ScAlO3 [R3c] was studied in SevenNet-0 (machine-learned potential), where its elastic constant C44 equals 95.66 GPa, its Poisson's ratio (Voigt–Reuss–Hill average) equals 0.281, its polycrystalline P-wave velocity equals 8.850 km s⁻¹, its transverse wave speed c_T in a polycrystalline solid equals 4.886 km s⁻¹ and its Debye temperature from elastic constants equals 750.8 K. When ScAlO3 (perovskite, Pnma) is measured, the longitudinal speed of sound is 10.08 km/s (isotropic aggregate value) and the transverse speed of sound is 5.72 km/s (isotropic aggregate value).